- BAl$_6$N$_6$As in R3m: DFT-PBEsol (remark: without LO-TO splitting) highest Γ-point phonon frequency 1099 cm^-1
- Ag2SnGeCl6 in R3: SevenNet-0 (machine-learned potential) (remark: without LO-TO splitting) highest Γ-point phonon frequency 284 cm^-1
- Sr$_2$IrBiO$_6$ in P$\bar{1}$: DFT-PBEsol (remark: not the ground state; without LO-TO splitting) highest Γ-point phonon frequency 631 cm^-1
- CaMg$_2$Au$_2$ in I4/mmm: hybrid DFT (HSE06) (remark: without LO-TO splitting) highest Γ-point phonon frequency 292 cm^-1
- ordered Hf$_{0.5}$Zr$_{0.5}$Ni$_2$ in F$\bar{4}$3m: MACE-MPA-0 (machine-learned potential) (remark: without LO-TO splitting) highest Γ-point phonon frequency 307 cm^-1
- ordered Cd$_{0.5}$Zn$_{0.5}$In$_2$O$_4$ in R3m, +1.6% biaxial strain in the (0001) plane: hybrid DFT (HSE06) (remark: without LO-TO splitting) highest Γ-point phonon frequency 627 cm^-1
- Ca2Hg2SiGe in P-6m2: DFT (LDA) (remark: without LO-TO splitting) highest Γ-point phonon frequency 280 cm^-1
- Ta2Pb in I4/mmm, -3.6% biaxial strain in the (110) plane: DFT (r2SCAN) (remark: without LO-TO splitting) highest Γ-point phonon frequency 188 cm^-1
- Pb$_2$MgSnSe$_4$ in P2/m: DFT-PBEsol (remark: without LO-TO splitting) highest Γ-point phonon frequency 184 cm^-1
- TlMgScCl$_6$ in P312: DFT-PBEsol (remark: without LO-TO splitting) highest Γ-point phonon frequency 330 cm^-1
- Ti$_2$Ni in I4/mcm: DFT-PBEsol (remark: without LO-TO splitting) highest Γ-point phonon frequency 300 cm^-1
- Sn$_3$S$_2$Se$_4$ in Cm, +1.5% biaxial strain in the (001) plane: r²SCAN+D3(BJ) (remark: without LO-TO splitting) highest Γ-point phonon frequency 304 cm^-1
- 3R-Lu$_2$CCl$_2$, at 1.5 GPa: rVV10 (remark: without LO-TO splitting) highest Γ-point phonon frequency 538 cm^-1
- ordered ZnS$_{0.6}$Te$_{0.4}$ in C2, +3% uniaxial strain along [010], other dimensions held: DFT (r2SCAN) (remark: without LO-TO splitting) highest Γ-point phonon frequency 295 cm^-1
- ZrMoS$_4$ in Pm: GFN1-xTB (tight binding) (remark: doubtful: it relaxed to a cell whose proportions differ from the given one's by over 8%; without LO-TO splitting) highest Γ-point phonon frequency 339 cm^-1
- 1T-TaSe2 in P-3m1: BEEF-vdW (remark: without LO-TO splitting) highest Γ-point phonon frequency 257 cm^-1